Q: What does r²SCAN give for HfO₂ (polar orthorhombic Pca2₁) doped with Sm on 6.25% of the cation sublattice and charge-balanced by vacancies on 1.56% of O sites (0 GPa, Hf₃₀Sm₂O₆₃ quasirandom supercell, single configuration) (remark: not checked against measurements; 4f levels left out)?
A: The calculated band gap (counting any defect levels) is 3.89 eV.

Q: What does HSE give for ZrO₂ (polar orthorhombic Pca2₁) doped with Pr on 6.25% of the cation sublattice and charge-balanced by vacancies on 1.56% of O sites (0 GPa, Zr₃₀Pr₂O₆₃ quasirandom supercell, single configuration) (remark: not checked against measurements)?
A: The a is 5.297 Å, the lattice parameter b is 5.083 Å and the cell parameter c is 5.124 Å.

Task: estimate the HSE06 ΔSCF on r²SCAN+rVV10 geometries result for a surface Al atom (bonded to 3 O, and to F of the adsorbate; 0.2 Å above the adsorbate-free surface's top heavy atom) beside reacted SiMe3F (split into C2H6FSi (on Al and O) and CH3 (on Al)) on pristine α-Al₂O₃(0001) (coverage 0.73 × 10¹⁴ cm⁻²) (remark: its lab check passed, but had no case like this; its calibration, in a metal, may not carry over; other products may be lower).
Answer: Al 2p3/2 XPS binding energy referred to the vacuum level of the surface before adsorption and calibrated to a single measured peak 78.91 eV

Task: estimate the r²SCAN result for an O atom (bonded to 4 Zn; 3.61 Å from the defect) at interstitial H (charge +1; as a hydroxyl; nearest metals Zn at 2.5 Å, Zn at 2.5 Å, Zn at 2.6 Å, Zn at 2.6 Å and Zn at 2.6 Å) in amorphous In-Zn mixed oxide with a molar In-to-Zn ratio of 1:3 (remark: such values missed their lab check; a learned potential made the glass; includes a lasting rearrangement of the glass).
Answer: NQCC C_Q for ¹⁷O -2.11 MHz and quadrupolar asymmetry parameter η_Q 0.43

Q: What does r²SCAN give for germanium on an aluminum site at an antiphase domain boundary lying on (110) in aluminum arsenide (F4̄3m, No. 216) (laterally displaced from the ideal structure, net charge +1 e (e > 0)) (remark: not checked against measurements; the reference site may not be converged)?
A: The E_seg at the site nearest the fault plane, negative for binding is -0.928 eV.

Task: estimate the PBE0-D3(BJ)//ωB97X-D3(BJ) result for the gas-phase dissociative electron attachment e⁻ + Sc(MeCp)2 → Sc(MeCp)⁻ + MeCp (remark: not checked against measurements).
Answer: thermochemical onset at 0 K 3.79 eV

Task: estimate the r²SCAN+rVV10 result for a 4-layer MoSe₂ slab with stacking order AbA-BcB-AbA-BaB (stacking order: bottom → top, anions: uppercase) (remark: not checked against measurements).
Answer: layer-resolved CBM weight (layer 1, numbered bottom to top) 10 %, layer-resolved CBM weight (layer 2, numbered bottom to top) 25 %, layer-resolved CBM weight (layer 3, numbered bottom to top) 43 % and layer-resolved CBM weight (layer 4, numbered bottom to top) 22 %

Task: estimate the B2GP-PLYP-D3(BJ)//ωB97X-D3(BJ) result for the gas-phase dissociative electron attachment e⁻ + Ti(NMe2)(OH)3 → Ti(NMe2)(OH)2 + OH⁻ (remark: not checked against measurements).
Answer: thermochemical onset at 0 K 2.92 eV

Task: estimate the HSE06 (partly with r²SCAN force constants) + T-matrix result for an iodine-for-phosphorus substitution (I_P) in indium phosphide (defect charge of +2) (remark: not checked against measurements; the defect's scattering is probably a little low; a weak resonance can come from the cell's size).
Answer: phonon-scattering resonance frequency f_res 3.1 THz

Q: What does one-shot HSE06 on r²SCAN+rVV10 orbitals and geometries give for an isolated slab with 6 metal-atom layers built from bulk ferroelectric Pca21 HfO₂ in the (010) orientation (c-axis polarization, 1 HF added to each side of the slab, in-plane cell area 26 Å²) (remark: not checked against measurements; sensitive to the arrangement of H)?
A: The change in ionization potential relative to the bare film (from the bulk VBM, averaged over both surfaces) is 0.44 eV.

Task: estimate the r²SCAN result for magnesium oxide (Fm3̄m, No. 225) (tensile axis ∥ [111], all other σ_ij = 0) (remark: past the first instability in r2SCAN).
Answer: lateral strain ε_lat parallel to [11̄0] at 47.5% axial extension 3.8 % and lateral strain ε_lat parallel to [11̄0] at 50% axial extension 4.2 %

Q: What does r²SCAN+rVV10 give for SiMe3(NHSiMe3) adsorbed on bare RuAl(110) (coverage 1.00 per nm², reacted: split into Si2C5H16N (on Ru) and CH3 (on Ru), 1 Si-C bond opened) (remark: this method missed its lab check; other products may be lower)?
A: The reactive adsorption energy from the gas (negative if exothermic) is -2.08 eV.

Task: estimate the r²SCAN+rVV10 result for Cu self-diffusion (bulk) (remark: the same calculation in r2SCAN missed its lab check).
Answer: E_f(V_Cu) 1.26 eV and Cu self-interstitial atom formation energy 3.66 eV

Q: What does HSE give for the complex formed by a boron-for-silicon substitution and a vacant oxygen site (B_Si–Va_O) in alpha-quartz silica (charge 0, spin 1/2, about C1 symmetry, nucleus: O with 1 B at 1.37 Å and 1 Si at 1.62 Å, 4.02 Å from the atom with the most spin)?
A: The smallest-magnitude principal value of the ¹⁷O hyperfine tensor is -3.15 MHz, the oxygen-17 hyperfine interaction tensor eigenvalue with the middle absolute value is -3.18 MHz, the ¹⁷O A-tensor eigenvalue of largest magnitude is -5.12 MHz and the core-polarization contribution to the ¹⁷O isotropic hyperfine coupling constant is 0.30 MHz.

Q: What does RPBE//r²SCAN+rVV10 give for the reaction Zn(acac)2* + 2 H* (on O) → Zn vacancy holding 2 H + Zn(acac)2(g) at a top Zn atom (originally bonded to 3 O) on bare wurtzite ZnO(10-10) (1.34 nm² cell) (remark: not checked against measurements; a state may be metastable; crowded by its periodic images)?
A: The etch product desorption energy is 0.29 eV.

Q: What does HSE give for Hf on Ga's site in CuAu-ordered GaAlAs2 (P-4m2) (an ordered alloy, with the pure elements as reservoirs) (remark: a hybrid suits this metal reservoir poorly; not checked against measurements)?
A: The formation energy for E_F in the middle of the band gap is 0.67 eV, the thermodynamically stable charge state at E_F = E_VBM + E_g/2 is 1 e, the E_form at the VBM (q = +1) is -0.25 eV and the E_form at the VBM (q = 0) is 1.21 eV.

Task: estimate the optB88-vdW//rev-vdW-DF2 result for AlH(CH₃)₂Cl* → Al(CH₃)₂Cl* + H* on the Al-terminated Al₃Ta(110) surface (remark: the same calculation in rev-vdW-DF2 missed its lab check).
Answer: E_TS − E_IS, with the adsorbed reactant as initial state 0.88 eV

Task: estimate the ωB97X-D3(BJ) result for gaseous W(N2) (name: (dinitrogen)tungsten) (remark: a ground state's spin is unsure).
Answer: Hirshfeld atomic charge of W -0.02 e, Hirshfeld charge on the dinitrogen ligand 0.02 e, Hirshfeld spin population ρ_spin(W) 3.52 and Hirshfeld spin population on the dinitrogen ligand 0.47

Q: What does PBE0-D3(BJ)/SMD//B3LYP-D4 give for Ge cluster model GeH₂F-GeH₃ undergoing Ge-Ge oxidation by peroxyacetic acid in water (with 3 extra water molecules treated explicitly, 1 mol L⁻¹ etchant, oxidation via a multistep mechanism) (remark: this method missed its lab check; in ωB97M-V/SMD it lies below a neighboring minimum, so is no barrier from that side)?
A: The relative Gibbs free energy of TS1 (Ge-O bond forming and 2 H transfers, 25 °C, separated reactants set to zero) is 50.9 kJ mol⁻¹.

Task: estimate the ωB97M-V/SMD//B3LYP-D4 result for Zn–O scission by HF₂⁻(aq) in a cluster model of In, Ga, Zn or Sn oxide such as IGZO or ITO (Zn(OH)(H₂O)₂–OIn(OH)₂(H₂O)) (extra explicit H2O: 3, etchant: 1 mol/L, path: alternative to lowest found, mechanism: metal binds incoming group first) (remark: this method missed its lab check; the metal has fewer neighbors than in many solids, so may react far more easily than its film; the metal may hold too few waters; ωB97M-V's barriers on metals are below measured ones; forms with a further bridge, which can be much lower, were left out).
Answer: maximum Gibbs energy rise from the reactants or any minimum to a later transition state at 25 °C 43.3 kJ mol⁻¹

Task: estimate the rev-vdW-DF2 result for the Al(CH₃)F₂* fragmentation step giving AlF₂* + CH₃* on a NiAl(110) slab with an Al/Ni mixed termination.
Answer: breaking Al-C bond distance at the TS 2.79 Å, absolute value of the transition-state imaginary frequency, frozen slab 104 cm⁻¹, net Bader charge on the adsorbate in the activated complex -0.36 e and ZPE(TS) − ZPE(reactant state) -0.03 eV

Task: estimate the r²SCAN with a full core hole result for an O atom (neighbours Zn at 1.90 Å (which has 4 O), In at 2.05 Å (5 O), In at 2.06 Å (6 O)) in amorphous In-Ga-Zn oxide (In:Ga:Zn = 3:1:2) (defect-free, quenched sample 1, 1 eV broadening, energy scale calibrated to ZnO's measured peak) (remark: not checked against measurements; a learned potential made the glass).
Answer: O K-edge σ_abs at peak 1 of 5 0.98 Mb, σ_peak (O K-edge, 2nd of 5 peaks) 0.68 Mb, σ_peak (O K-edge XAS, peak 3 of 5) 0.68 Mb, cross section at the 4th of 5 maxima in the O K-edge XANES 0.57 Mb and cross section at the 5th of 5 maxima in the O K-edge XANES 0.40 Mb

Q: What does ωB97M-V/SMD//B3LYP-D4 give for the first intermediate in the aqueous cleavage of the Hf-O bond of Hf(OH)3-OSi(OH)3 (a cluster model of a silicate of Hf) by HF2⁻ (3 further explicit waters, etchant at 1 mol/L, a path on which the metal first binds the new group; at this point: with the bond whole and a new group other than water on the metal)?
A: The Wiberg index of the scissile Hf–O bond to the leaving group is 0.75, the IAO atomic charge at the Hf centre is 1.75 e, the IAO charge q(O) of the leaving atom is -0.97 e and the Wiberg bond index of the newly formed Hf–F bond is 0.62.

Q: What does r²SCAN give for an O atom (bonded to 1 In and 3 Zn; 2.77 Å from the defect) at an O vacancy holding one H (charge +1; as H on metal; the missing O was bonded to 1 Ga and 3 Zn; nearest metals Ga at 1.7 Å, Zn at 1.9 Å, Zn at 2.5 Å, Zn at 2.6 Å and Zn at 3.2 Å) in amorphous In-Ga-Zn oxide (In:Ga:Zn = 1:1:4) (remark: not checked against measurements; a learned potential made the glass; includes a lasting rearrangement of the glass; without the cell's charged background, about 0.2 eV higher per unit of positive charge; with the core hole its sign may differ)?
A: The initial-state O 1s core-level shift (CLS) from the mean O binding energy in the defect-free film is 0.24 eV and the ΔE_B(O 1s, initial state) with respect to the same site in the defect-free cell is 0.46 eV.

Q: What does r²SCAN+rVV10 on rescaled rev-vdW-DF2 geometries give for Mo in place of one Si atom in the top plane of the Ru/Si-terminated CsCl-type RuSi(110) surface (remark: the same calculation in rev-vdW-DF2 missed its lab check on pure metals)?
A: The reaction energy ΔE for host + Mo(s) → Mo-substituted host + Si(s) is 1.97 eV and the segregation energy relative to the equivalent site 4.2 Å below the surface (negative if this site is favored) is -0.33 eV.

Task: estimate the PBE0-D3(BJ)//ωB97X-D3(BJ) result for gaseous TiCl3(NEtMe) (name: trichloro(ethylmethylamido)titanium) (remark: not checked against measurements).
Answer: VIE 9.12 eV, vertical electron affinity EA_v 1.54 eV, adiabatic electron affinity (EA_a) 2.09 eV and anion vertical electron detachment energy (VEDE) 2.48 eV

Q: What does r²SCAN give for Nd-substituted wurtzite GaN (8.33% cation-site substitution) (stress-free, Ga₄₄Nd₄N₄₈ SQS supercell, one configuration, monodomain) (remark: not checked against measurements)?
A: The piezoelectric tensor element e33 is 0.90 C m⁻², the piezoelectric tensor element e31 is -0.44 C m⁻², the piezoelectric tensor element e15 is -0.30 C m⁻² and the effective piezoelectric stress coefficient e31,f of a clamped film is -0.72 C m⁻².

Q: What does rev-vdW-DF2 give for an 8-layer stack of BN in Ab Bc Ca Ab Bc Ca Ab Bc stacking (stacking order: bottom → top, anions: uppercase) (remark: not checked against measurements)?
A: The separation of the closest atomic planes of layers 1 and 2 (numbered bottom to top) is 3.272 Å, the separation of the closest atomic planes of layers 2 and 3 (numbered bottom to top) is 3.261 Å, the separation of the closest atomic planes of layers 3 and 4 (numbered bottom to top) is 3.259 Å, the separation of the closest atomic planes of layers 4 and 5 (numbered bottom to top) is 3.259 Å, the separation of the closest atomic planes of layers 5 and 6 (numbered bottom to top) is 3.259 Å and the separation of the closest atomic planes of layers 6 and 7 (numbered bottom to top) is 3.261 Å.

Task: estimate the r²SCAN+rVV10 result for (dimethylamino)trimethylsilane adsorbed on clean iridium (111) surface (slab cell with a surface area of 1.02 nm²).
Answer: molecular E_ads, negative for exothermic adsorption -1.42 eV

Q: What does ωB97X-D3(BJ) give for the transition state of the gas-phase oxygen transfer MoCp2 + N2O → MoOCp2 + N2 (reaction path with 2S+1 = 1) (remark: spin-contaminated)?
A: The N-O distance (breaking bond) is 1.94 Å, the Mayer bond order of the breaking N–O bond is 0.39, the d(Mo–O) of the forming bond is 1.92 Å and the MBO(Mo···O) for the bond being formed is 1.29.

Task: estimate the r²SCAN ΔSCF on r²SCAN+rVV10 geometries result for a C atom (in C9H9O3Ru; bonded to 2 H, C and Ru) of the adsorbed product of the step Ru(dmbd)(CO)3 → C9H9O3Ru* + H* (Ru(dmbd)(CO)3 dissociates at a C-H bond of one of the diene's methyls; dmbd = 2,3-dimethylbutadiene) on adsorbate-free Ru(0001) (coverage 0.99 × 10¹⁴ cm⁻²) (remark: not checked against measurements; the product may have lower forms).
Answer: core-level C 1s binding-energy shift (relative to C bonded to 2 H, C and Ru in gaseous Ru(dmbd)(CO)3, after adding the adsorbate-free surface's work function) -0.51 eV, initial-state part of the C 1s shift (relative to C bonded to 2 H, C and Ru in gaseous Ru(dmbd)(CO)3, after adding the adsorbate-free surface's work function) 1.91 eV and final-state (screening) part of the C 1s shift (relative to C bonded to 2 H, C and Ru in gaseous Ru(dmbd)(CO)3, after adding the adsorbate-free surface's work function) -2.42 eV

Task: estimate the binary-encounter-Bethe (BEB) theory on Hartree-Fock orbitals with an ωB97M-V threshold result for gaseous YCp3 (name: tris(cyclopentadienyl)yttrium) (remark: not checked against measurements; Hartree-Fock's electronic state may differ from DFT's).
Answer: electron-impact total ionization cross section (TICS) at 8 eV 0.193 Å², electron-impact total ionization cross section (TICS) at 10 eV 1.74 Å², electron-impact total ionization cross section (TICS) at 12 eV 4.12 Å², electron-impact total ionization cross section (TICS) at 15 eV 7.56 Å², electron-impact total ionization cross section (TICS) at 20 eV 14.9 Å² and electron-impact total ionization cross section (TICS) at 30 eV 25.8 Å²